Calculated properties

crystal  system  functional  remark  formation energy of the initial state from the neutral site and gas-phase HCl [eV]  ΔE_TS vs. neutral site + HCl(g) [eV]  FS energy referenced to the separated reactants, neutral site and gas-phase HCl [eV]
regular silicon–nitrogen bond near the interface of nitrided SiO2 on silicon(001)  1.5 Å into the amorphous SiO2 from interface 1, total charge 0, reaction: Si-N + HCl → Si-Cl + H-N  r2SCAN+rVV10  one path at one site in one model; may include a change elsewhere in the stack; not checked against measurements  0.49  3.30  1.02